DFT results

| compound | space group | system | theory | remark | result |
|---|---|---|---|---|---|
| amorphous InGaZnO_x (In/Ga/Zn molar ratio 5/1/6) | - | Ga atom (neighbours O at 1.85, 1.86 and 1.87 Å; H at 1.63 Å; nearest metal In at 3.02 Å; 1.63 Å from the defect) at an O vacancy holding one H (charge +1; as H on metal; the missing O was bonded to 1 In, 1 Ga and 1 Zn; nearest metals Zn at 1.8 Å, Ga at 2.0 Å, In at 2.7 Å, Zn at 3.3 Å and Zn at 3.4 Å) | r2SCAN meta-GGA | such values missed their lab check; a learned potential made the glass | ⁷¹Ga quadrupolar coupling constant C_Q -13.5 MHz; electric field gradient asymmetry parameter 0.62 |
| low-density amorphous InGaZnO4 (5.53 g/cm³) | - | O atom (neighbours In at 2.07 Å (which has 4 O), Zn at 2.21 Å (5 O), In at 2.27 Å (5 O), In at 2.30 Å (4 O); 2.76 Å from the defect) at an O vacancy (charge +1; the missing O was bonded to 1 In, 1 Ga and 1 Zn; nearest metals In at 2.3 Å, Zn at 2.3 Å, Ga at 2.6 Å, Zn at 3.2 Å and Zn at 3.4 Å) | r2SCAN meta-GGA | not checked against measurements; a learned potential made the glass; it may ionize in a larger cell | one-third of the trace of the ¹⁷O hyperfine tensor -96.0 MHz; ¹⁷O hyperfine tensor eigenvalue closest to zero -83.0 MHz; principal ¹⁷O hyperfine coupling constant of intermediate magnitude -83.0 MHz; largest-magnitude principal value of the ¹⁷O hyperfine tensor -121 MHz |
| gas-phase reaction TiEt(NMe2)3 → TiH(NMe2)3 + C2H4 | - | - | PBE0-D3(BJ) | not checked against measurements | heat of reaction at 298 K (ΔH, negative if exothermic) 132.6 kJ mol⁻¹; reaction entropy at 298 K and 1 bar 144 J/(mol K) |
| Pt | Fm-3m | free-standing 1.25 nm diameter [111] nanowire, periodic cell containing 55 atoms | RPBE on rescaled PBEsol geometries | - | g(EF), electronic density of states per atom at the Fermi level 2.07 states/(eV atom) |
| adsorbate-free Cu (111) facet | - | C atom (bonded to H, N and 2 C; one of 2 alike) of intact adsorbed SiH3(NiPr2), surface coverage 1.14 nm⁻² | r²SCAN ΔSCF on r²SCAN+rVV10 geometries | not checked against measurements; at best metastable, as a reacted form is lower; the hole is probably overscreened in this small cell | core-level C 1s binding-energy shift (relative to C bonded to H, N and 2 C in gaseous SiH3(NiPr2), after adding the adsorbate-free surface's work function) -0.86 eV; final-state (screening) part of the C 1s shift (relative to C bonded to H, N and 2 C in gaseous SiH3(NiPr2), after adding the adsorbate-free surface's work function) -1.92 eV |
| •C≡Si_3 centre near the polar-face 4H-SiC/SiO2 interface | - | 0.8 Å into the 4H-SiC from interface 2, the C face, (000-1), of 4H-SiC against SiO2, total charge 0, reaction: among the atoms of C• + HCl, a step that breaks Cl-H and forms Si-Cl and O-H | LC-ωPBE | one path at one site in one model; a more direct path may be much lower; not checked against measurements | relative energy of the transition state (zero: separated neutral dangling bond and HCl gas molecule) 2.02 eV |
| gas-phase dissociative ionization e⁻ + MoCl3(PMe3) → MoCl3 + PMe3⁺ + 2 e⁻ | - | - | B2GP-PLYP-D3(BJ)//ωB97X-D3(BJ) | not checked against measurements; a ground state's spin is unsure | reaction threshold energy from thermochemistry at 0 K 9.30 eV |
| thiophene adsorbed on Ru(0001), with a full layer of H in fcc hollows | - | molecular adsorption, coverage 0.99 nm⁻² | r²SCAN+rVV10 | - | minimum nonbonded S(ads)···Ru(surf) distance 3.83 Å |
| TiAl3 | I4/mmm | oxygen interstitial defect (O_i), lowest-energy site, O referenced to gas-phase O2 | RPBE on rescaled r²SCAN geometries | not checked against measurements | solution energy without ZPE correction -1.74 eV; solution energy including r2SCAN zero-point energy -1.72 eV |
| Cl-covered Ir(111) at a coverage of 3.9 Cl atoms/nm², starting from the clean surface | - | reaction HCl(g) → Cl(surface) + 1/2 H2(g), 0.76 nm² slab cell | RPBE//r²SCAN+rVV10 | r2SCAN+rVV10 missed its lab check | mean energy change of the reaction on going from zero to this coverage -0.27 eV |
| gaseous CoCl(NH2) | - | name: amidochlorocobalt | ωB97X-D3(BJ) | - | zero-point vibrational energy 0.688 eV; lowest harmonic vibrational wavenumber 51 cm^-1; highest harmonic vibrational frequency 3661 cm^-1 |
| gaseous RhCp(cod) | - | name: (1,5-cyclooctadiene)(cyclopentadienyl)rhodium | binary-encounter-Bethe (BEB) theory on Hartree-Fock orbitals with an ωB97M-V threshold | not checked against measurements; Hartree-Fock's electronic state may differ from DFT's | total electron-impact ionization cross section Q_ion(8 eV) 0.257 Å²; total electron-impact ionization cross section Q_ion(10 eV) 1.01 Å²; total electron-impact ionization cross section Q_ion(12 eV) 2.60 Å²; total electron-impact ionization cross section Q_ion(15 eV) 6.01 Å²; total electron-impact ionization cross section Q_ion(20 eV) 13.2 Å²; total electron-impact ionization cross section Q_ion(30 eV) 24.1 Å² |
| the aqueous equilibrium [P(OH)4]⁺ ⇌ [PO(OH)3] + H⁺ | - | - | ωB97M-V/C-PCM//B3LYP-D4 with no outer waters and a literature proton hydration energy | the same calculation in ωB97M-V/SMD missed its lab check | dissociation constant (pKa, 25 °C) -13.7 |
| zero-bias MIM junction of FE Hf0.5Zr0.5O2(111) (Pca2_1) with Ru(0001) on both sides | - | 6 cation planes thick, ordered alloy, hcp Ru strained to fit the film, abrupt single-domain model, polarization counted from cubic fluorite, with W in place of all the outermost cations and 1 O added for each outermost cation at its top interface, polarized away from the top interface | HSE06 band edges on the r²SCAN+rVV10 line-up | this method missed its lab check; the film became distorted at an interface | conduction-band offset from the electrode Fermi level (P away from the interface) 2.18 eV; electron Schottky barrier height with polarization pointing toward the interface 2.42 eV; hole Schottky barrier height with polarization pointing away from the interface 3.50 eV; hole Schottky barrier height with polarization pointing toward the interface 3.27 eV |
| gas-phase dissociative ionization e⁻ + Si(nPr)F3 → SiF3⁺ + nPr + 2 e⁻ | - | - | r²SCAN-D4//ωB97X-D3(BJ) | not checked against measurements | reaction threshold energy from thermochemistry at 0 K 13.11 eV |
| Ca/Hf co-doped zinc-blende Al0.67Sc0.33N (2.08% Ca and 2.08% Hf, as fractions of cation sites) | - | unstressed, disorder represented by a single Al30Sc16HfCaN48 quasirandom cell | DFT (PBEsol) | not checked against measurements | relative energy with respect to the wurtzite phase 117.8 meV per formula unit |
| bare GaAs(110) | - | reaction HfCl4 → HfCl3* + Cl* (dissociative adsorption), 1.35 nm² cell | r²SCAN+rVV10 | this method missed its lab check on barriers | activation energy with respect to the adsorbed reactant 0.47 eV; ΔETS with reactants at infinite separation as reference -0.70 eV; ΔE‡_rev (referenced to an intermediate) 0.33 eV; energetic span of the reaction path (largest rise from any state to a later one) 0.47 eV |
| silanol-terminated SiO2 (α-cristobalite, (101) face) with 4.9 single ≡Si–OH sites per nm² | - | Hf atom (in C16H41HfN4; bonded to 4 N, and to O of the surface) of reacted Hf(NEt2)4 (turned into C16H41HfN4 (with H from the slab, on O)), surface coverage 0.61 nm⁻² | r²SCAN ΔSCF on r²SCAN+rVV10 geometries | not checked against measurements; other products may be lower; less sure for a transition metal in a compound | core-level Hf 4f7/2 binding-energy shift (relative to Hf bonded to 4 N in gaseous Hf(NEt2)4) 0.44 eV; initial-state part of the Hf 4f7/2 shift (relative to Hf bonded to 4 N in gaseous Hf(NEt2)4) 0.95 eV; final-state (screening) part of the Hf 4f7/2 shift (relative to Hf bonded to 4 N in gaseous Hf(NEt2)4) -0.51 eV |
| electron-impact ion-pair formation from gas-phase ReOBr giving ReO⁺ and Br⁻ | - | - | ωB97M-V//ωB97X-D3(BJ) | not checked against measurements; a ground state's spin is unsure | reaction threshold energy from thermochemistry at 0 K 9.39 eV |
| 4H-Ag | - | - | r²SCAN + Boltzmann transport | - | ρph along the a axis at 373 K 2.47 uOhm cm; phonon-limited electrical resistivity along c at 373 K 2.38 uOhm cm; phonon-limited electrical resistivity at 373 K, averaged over directions 2.44 uOhm cm |
| the reaction RhCl(PF3)2* → RhCl(PF3)* + PF3* on Rh(111) precovered with 10.2 Si per nm² | - | 1.57 nm² cell | r²SCAN+rVV10//rev-vdW-DF2 | the same calculation in rev-vdW-DF2 missed its lab check on clean surfaces' barriers; the surface itself rearranges; only an estimate, as no saddle converged; the slab's lower magnetic state isn't used; the clean surface's value is doubtful | change in apparent activation energy relative to the clean surface, both measured from the gas phase -0.01 eV |
| interface model of monoclinic HfO2(001) on a-SiO2 | - | Hf atom (bonded to 7 O at 2.05 to 2.23 Å; 6.3 Å into the monoclinic HfO2 from the interface) in a stack | HSE06 hybrid DFT | one small model of the interface | q_IAO(Hf) in the ground state 1.54 e |
| H interstitial near the interface of coherent Si0.75Ge0.25 on Si(001) | - | 1.3 Å from interface 1 into the Si, q = +1: bonded to 2 Si, q = -1: bonded to 1 Si | TASK | one site in one model; the same calculation in HSE06 missed its lab check | ε(+1/-1) − E_VBM, Si0.75Ge0.25 0.40 eV |
| gaseous WI3⁺ | - | triplet, cation of: tungsten triiodide | ωB97X-D3(BJ) | a ground state's spin is unsure | harmonic vibrational frequency of mode 1 of 6 (ascending order) 26 cm^-1; harmonic vibrational frequency of mode 2 of 6 (ascending order) 28 cm^-1; harmonic vibrational frequency of mode 3 of 6 (ascending order) 53 cm^-1; harmonic vibrational frequency of mode 4 of 6 (ascending order) 213 cm^-1; harmonic vibrational frequency of mode 5 of 6 (ascending order) 266 cm^-1; harmonic vibrational frequency of mode 6 of 6 (ascending order) 283 cm^-1 |
| H-covered Si0.5Ge0.5(100) surface (2×1, 1 H on each dimer atom) | - | etch step (*Ge)2(*SiH)GeH + Cl(g) → (*Ge)2(*SiH)Ge• + HCl(g) (Cl• taking H), A_cell = 1.22 nm² | rev-vdW-DF2//r²SCAN+rVV10 | r2SCAN+rVV10 missed its lab check on barriers; a lower path may exist; no saddle was found; one random arrangement of the alloy; semilocal DFT tends to lower or remove radicals' barriers | max(E_later − E_earlier) over all pairs of states on the reaction pathway, desorption included 0.23 eV |
| H-passivated Si(001)-(2×1) with one C atom immediately below the reaction site | - | reaction Ge2H6(g) + H* → GeH3* + GeH4(g) (exchange with a surface group; the molecule's Ge atom gives one of its own H atoms to the leaving group, and takes the surface's) at a surface Si atom, in-plane supercell area 2.36 nm² | transition-state theory on rev-vdW-DF2//r²SCAN+rVV10 | not checked against measurements | log10 k_ads→TS (k in s⁻¹) at 800 °C 7.3 |
| atomic O adsorbed on graphite(0001) | - | coverage of 0.77 nm⁻² | r²SCAN+rVV10 | not checked against measurements | adsorption energy E_ads (negative = exothermic) -1.74 eV; ΔE_ads relative to ½ O2(g) 1.09 eV |
| Ni(111) (clean surface) | - | ordered monolayer of the thiol C4H10S (R-SH → RS* + ½ H2, R = butyl), coverage 3.85 molecules nm⁻², 1 per surface cell | BEEF-vdW on rev-vdW-DF2 geometries | not checked against measurements; uncertain by about 0.2 μB | spin moment change Δms of the FM slab on coating -0.4 μB per molecule |
| TeO(OH)2⁻ formation by electron attachment to gas-phase TeO2(OH)2 with loss of a neutral oxygen atom | - | - | PBE0-D3(BJ)//ωB97X-D3(BJ) | not checked against measurements | reaction threshold energy from thermochemistry at 0 K 0.84 eV |
| pair of neutral He and I atoms in vacuum | - | lowest-energy electronic solution found, vs. two non-interacting atoms | scalar-relativistic PBE0 | not checked against measurements | pair interaction energy at an interatomic distance of 0.1 Å 7089.5 eV; pair interaction energy at an interatomic distance of 0.125 Å 4905.0 eV; pair interaction energy at an interatomic distance of 0.15 Å 3589.2 eV; pair interaction energy at an interatomic distance of 0.2 Å 2148.0 eV; pair interaction energy at an interatomic distance of 0.25 Å 1383.4 eV; pair interaction energy at an interatomic distance of 0.3 Å 925.2 eV |
| monoclinic HfO2 | P21/c | W on Hf's site, charge -1, spin 3/2, about C1 symmetry, nucleus: Hf with 7 O at 2.02 to 2.26 Å, 3.35 Å from the atom with the most spin | PBEsol on HSE06 geometries | hardly checked against measurements for such a metal; the isotropic part lacks core polarization | A_iso(¹⁷⁷Hf) 6.07 MHz; ¹⁷⁷Hf anisotropic hyperfine parameter b (A∥ = a + 2b) -0.30 MHz |
| an isolated pair of neutral He and Au atoms | - | lowest electronic state found, head-on collision, by centre-of-mass energy | scalar-relativistic Hartree-Fock | not checked against measurements | minimum internuclear distance at a collision energy of 1000 eV 0.3054 Å; minimum internuclear distance at a collision energy of 3000 eV 0.1863 Å |